According to r²SCAN, intermetallic VW (Cmme) has a bulk modulus of 253 GPa.
At the PET-OMat-S (machine-learned potential) level, intermetallic Au3Pd2In (P-6m2) shows a bulk modulus of 120 GPa.
At the GGA-PBEsol level, CaZn2As2 (P-3m1) shows a bulk modulus of 64 GPa.
At the SevenNet-l3i5 (machine-learned potential) level, ScAgSSe (R3m) shows a bulk modulus of 63 GPa.
At the GGA-PBEsol level, BeZnSi2Bi4 (I-4) shows a bulk modulus of 48 GPa.
According to PET-OMat-S (machine-learned potential), MgZnSiS4 (Imma) has a bulk modulus of 79 GPa.
At the MACE-MPA-0 (machine-learned potential) level, ScTiRuFe (F-43m) shows a bulk modulus of 159 GPa.
According to PET-OMat-S (machine-learned potential), rubidium tellurate (I4/mmm) has a bulk modulus of 47 GPa.
According to EAM (force field), NiAu2Ag (Cm) has a bulk modulus of 150 GPa.
At the PET-OMAD-S (machine-learned potential) level, intermetallic Sc2RuIr (Fm-3m) shows a bulk modulus of 154 GPa.
At the PET-OMAD-S (machine-learned potential) level, Ga2InNAs2 (Cm) shows a bulk modulus of 80 GPa.
According to r²SCAN, Sc6BCSn2 (Fm-3m) has a bulk modulus of 98 GPa.
According to PET-MAD-S 1.6 (machine-learned potential), Cd3ZnSeTe3 (Pmm2) has a bulk modulus of 42 GPa.
At the HSE level, intermetallic NiAu2Cu (Pmmm) shows a bulk modulus of 154 GPa.
At the PET-OMAD-S (machine-learned potential) level, TaZr2W2Mo (Amm2) shows a bulk modulus of 172 GPa.
According to Stillinger-Weber (force field), ZnCd4S3Se2 (Imm2) has a bulk modulus of 62 GPa.
According to GGA-PBEsol, intermetallic MgTaIrZn (F-43m) has a bulk modulus of 178 GPa.
According to HISS+SOC, ZnInTlMgF6 (F-43m) has a bulk modulus of 80 GPa.
At the GGA-PBEsol level, Ag2HgSnTe4 (silver mercury tin telluride) (I-42m) shows a bulk modulus of 45 GPa.
At the HSEsol level, intermetallic PdNiSn4 (P4/mmm) shows a bulk modulus of 98 GPa.
At the PET-OMat-S (machine-learned potential) level, intermetallic Ca2Rh3Cu (R-3m) shows a bulk modulus of 107 GPa.
At the GGA-PBEsol level, RbK2P (rubidium potassium phosphide) (Fm-3m) shows a bulk modulus of 17 GPa.
At the PET-OMat-S (machine-learned potential) level, ZnCdHg2SeTe3 (Pmm2) shows a bulk modulus of 37 GPa.
At the PET-OMAD-S (machine-learned potential) level, intermetallic Ag2AuCu2 (Cm) shows a bulk modulus of 139 GPa.